crystal, system, functional, remark, initial-state chemical shift of the In 1s binding energy from its mean in the defect-free film [eV], "In 1s binding energy shift in the initial-state approximation, relative to the same atom without the defect [eV]"
amorphous InGaZnO4, "In atom (bonded to 6 O; 2.75 Å from the defect) at interstitial H (charge -1; as a hydroxyl; nearest metals Zn at 2.5 Å, Ga at 2.7 Å, Zn at 2.7 Å, In at 2.8 Å and Zn at 2.8 Å)", DFT (r2SCAN), "not checked against measurements; a learned potential made the glass; metals trap two of the electrons, and in HSE06 such forms are almost never as stable as charge +1; includes a lasting rearrangement of the glass; without the cell's charged background, about 0.2 eV higher per unit of positive charge; with the core hole its sign may differ", -0.07, 0.32